Compound & Space group & System & Functional & Result \\
\hline
CuSnSb2 & I-42d & - & LAK & near-Fermi-level density of states (DOS, window half-width ≈ 0.2 eV) 0.514 states/eV per atom \\
intermetallic NbMo6 & #166 & -1.2% (0001) biaxial strain & GGA-PBEsol & near-Fermi-level density of states (DOS, window half-width ≈ 0.2 eV) 0.511 states/eV per atom; energy relative to the unstrained structure 5.798 meV atom⁻¹; average in-plane normal stress (+ tensile, − compressive) -4.862 GPa \\